Calculated properties

Task: estimate the r²SCAN+rVV10 result for amorphous Si82Zn18 oxide (remark: a learned potential made the glass).
Answer: harmonic vibrational heat capacity per unit mass at 500 K 0.876 J/(g K) and harmonic vibrational heat capacity per unit mass at 600 K 0.931 J/(g K)

Q: What does r²SCAN+rVV10 give for Si0.39N0.36C0.25 glass (3.017 g/cc) (remark: a learned potential made the glass; this method failed its lab check; its conductivities tend to be low)?
A: The Allen–Feldman thermal conductivity κAF at T = 600 K is 1.81 W/m·K.

Q: What does HSE give for Li_Hf in O0.6667Hf0.3333 glass (mean value for the sites sampled) (remark: this method missed its lab check; a learned potential made the glass)?
A: The vertical (Franck–Condon) -2 → -3 transition level above the VBM is 3.55 eV and the vertical CTL (-2 → -3) depth from the CBM is 2.07 eV.

Q: What does a learned potential give for SiTaYOxNy glass (Si:Ta:Y = 52:27:21, O:N = 70:30)?
A: The mass density (ρ) is 4.829 g cm⁻³, the atomic density is 73.566 atoms/nm³ and the mean coordination number (CN) of cations is 4.910.

Q: What does r²SCAN+rVV10 give for In11S82Sn7 glass (remark: a learned potential made the glass)?
A: The average Z*(In) is 3.07 e, the average Z*(S) is -0.68 e and the average Z*(Sn) is 3.32 e.

Q: What does HSE give for Hf on Si's site in amorphous Si2N2O (mean over sites) (remark: this method missed its lab check in oxides; a learned potential made the glass; only 3 of 6 sites gave a value)?
A: The vertical (Franck–Condon) 0 → -1 transition level above the VBM is 4.56 eV and the vertical CTL (0 → -1) depth from the CBM is -0.01 eV.

Task: estimate the r²SCAN result for non-crystalline B32Co16Fe52 (remark: a learned potential made the glass).
Answer: mass density (ρ) 7.304 g cm⁻³, average coordination number Z 11.875, mean bond distance 2.379 Å and energy of formation from the elements -0.034 eV/atom

Q: What does r²SCAN+rVV10 give for Hf0.55Y0.36Al0.09O1.775 glass (remark: a learned potential made the glass)?
A: The dielectric constant (electronic part) is 4.08 and the static dielectric constant is 19.3.

Task: estimate the r²SCAN+rVV10 result for SiYCaOxNy glass (Si:Y:Ca = 55:36:9, O:N = 47:53) (remark: a learned potential made the glass; this method failed its lab check; its conductivities tend to be low).
Answer: Allen–Feldman thermal conductivity κAF at T = 100 K 0.389 W/m·K, Allen–Feldman thermal conductivity κAF at T = 150 K 0.544 W/m·K, Allen–Feldman thermal conductivity κAF at T = 200 K 0.654 W/m·K, Allen–Feldman thermal conductivity κAF at T = 250 K 0.734 W/m·K, Allen–Feldman thermal conductivity κAF at T = 400 K 0.872 W/m·K and Allen–Feldman thermal conductivity κAF at T = 500 K 0.919 W/m·K

Q: What does r²SCAN give for B–N–H glass (45 at.% B, 29 at.% N and 26 at.% H, 2.031 g/cc) (remark: a learned potential made the glass)?
A: The static dielectric constant is 6.151.

Task: estimate the r²SCAN+rVV10 result for Hf0.85La0.15O1.925 glass (remark: a learned potential made the glass).
Answer: dielectric constant (electronic part) 4.32 and static dielectric constant 20.6

Q: What does r²SCAN+rVV10 give for Ge25Sb16Se59 glass (remark: a learned potential made the glass)?
A: The harmonic vibrational heat capacity per unit mass at 500 K is 0.291 J/(g K) and the harmonic vibrational heat capacity per unit mass at 600 K is 0.293 J/(g K).